We ran mBEEF on Br₆CrCs₂Li (space group No. 164) and found that its calculated electronic band gap is 2.31 eV.
When the (11-20) surface of Pt2AuZn7 (space group P3m1) (6.4 Å film) is calculated with r2SCAN+D3(BJ)-ATM+SOC (remark: doubtful: it includes the strain energy of another functional's geometry), the surface energy per unit area is 1.16 J m-2.
When AsAu₃H₃La₃P₂ (space group No. 146) is calculated with DFT-r2SCAN, the volume per atom is 18.1 Å³ per atom.
We ran MACE-MPA-0 (machine-learned potential) on a neutral Ta vacancy (14-fold site) in TiTa (space group P4/mmm) (32-atom cell, Ti-rich) and found that its energy of formation is 1.95 eV.
When Ag₂HgS₄Si (space group No. 121) is calculated with DFT-PBEsol, the ΔHf is -0.35 eV atom⁻¹.
When a (100)-oriented surface of Cu₂SSe₂Si (space group No. 36) (5.7 Å thin film) is calculated with evGW0@PBEsol, the calculated minimum direct energy gap is 3.434 eV.
When a (0001)-oriented surface of AgNi₂Sn₄ (space group No. 166) (8.8 Å thin film) is calculated with r2SCAN+rVV10, the calculated electronic band gap is 0.00 eV.
We ran mBEEF on neutral V_Sc (site 3 of 3) in InN₆Sc₃Y₂ (space group No. 5) (vs. pure elements, 36 atoms/cell) (remark: doubtful: it includes the strain energy of another functional's geometry) and found that its energy of formation is 9.40 eV.
When Co₇Ga₄Mn₄Pd (space group No. 227) (pair in the far arrangement) is calculated with DFT-PBEsol, the shortest Pd–Pd distance is 4.938 Å.
We ran DFT-r2SCAN on neutral Si_Pd in GeNi₃Pd₂Si₃ (space group No. 38) (cell size N_atoms = 36) and found that its DOS within ~0.4 eV of EF is 0.363 states/eV per atom.
We ran MACE-MPA-0 (machine-learned potential) on Au₂HfTi (space group No. 12) and found that its B0 is 125 GPa.
We ran DFT-PBEsol on Pb_Hf (site 1 of 2) in Hf₅N₆Ti (space group No. 155) (1 out of 20) and found that its DOS within ~0.4 eV of EF is 0.283 states/eV per atom.